Computed values

| Compound | Space group | Case | Functional | Result |
|---|---|---|---|---|
| Zr3Co | P-3m1 | (01-11) surface | r2SCAN meta-GGA | E_surf 1.48 J m⁻² |
| cubic Ca3Co4Ge4 | I-43m, no. 217 | - | r2SCAN meta-GGA | mass per unit volume 5.58 g/cc; energy above the convex hull of competing phases 19 meV/atom; atomization energy per atom 4.13 eV per atom; DOS at the Fermi level 0.52 per eV per atom |
| VNiSi | Pnma | - | r2SCAN meta-GGA | equilibrium crystal shape (ECS) elongation 1; Wulff shape flatness 1.02; fraction of the Wulff shape covered by the predominant {hkl} family 39 %; area-averaged γ of the equilibrium crystal shape (ECS) 2.364 J m⁻²; formation energy ΔEf for a 5 nm crystallite -0.390 eV per atom; Wulff shape sphericity Ψ 0.95 |
| hexagonal Hf2Al3C4 | P63/mmc, no. 194 | - | r2SCAN meta-GGA | shear elastic modulus 169 GPa; E 398 GPa |
| chalcopyrite ZnSnAs2 | - | neutral vacancy on the Zn sublattice | r2SCAN meta-GGA | ΔM_tot per vacancy 0.00 μ_B |
| orthorhombic Cd4Te3S | Pmm2, no. 25 | - | G₀W₀@r²SCAN (with r²SCAN's spin-orbit coupling added) | calculated minimum direct band gap (G0W0+SOC) 1.38 eV; calculated minimum direct gap minus fundamental gap from G0W0 with spin-orbit coupling 0.00 eV |
| tetragonal ReAlGe | I4mm, no. 107 | - | r²SCAN+rVV10 | bulk modulus 211 GPa |
| Ca2Al2Sn2O9 | Pbcn | - | r2SCAN meta-GGA | mass per unit volume 4.64 g/cc; energy above the convex hull of competing phases -18 meV/atom; atomization energy per atom 5.68 eV per atom |
| rhombohedral Bi2SnTe4 | R-3m, no. 166 | - | r²SCAN+rVV10 | shear elastic modulus 21 GPa; E 51 GPa |
| Mg2VN3 | Cmc21 | - | HSE06 with spin-orbit coupling where it matters, at 300 K | m*_DOS,e (HSE06) 1.46 mₑ |
| AuCu3-type ScGa3 | - | - | r2SCAN meta-GGA | mass per unit volume 6.25 g/cc; energy above the convex hull of competing phases -45 meV/atom; atomization energy per atom 3.65 eV per atom; DOS at the Fermi level 0.43 per eV per atom |
| cubic Zr2TcRu | Fm-3m, no. 225 | - | r2SCAN meta-GGA | shear elastic modulus 87 GPa; E 226 GPa |
| triclinic Al8C32AsN15H32Br24 | P1, no. 1 | - | HSE06 hybrid DFT | calculated E_gap 3.21 eV |
| triclinic AuIn24As7Se48 | P1, no. 1 | no spin | r²SCAN+rVV10 | E_form -0.49 eV per atom |
| hexagonal SrRh6B4 (0001) surface | P6/mmm, no. 191 | - | r2SCAN meta-GGA | r2SCAN E_ads(CH4, molecular) -0.47 eV |
| orthorhombic HgCd2SeS2 | Cmc21, no. 36 | - | HSE06 hybrid DFT | calculated E_gap 1.39 eV |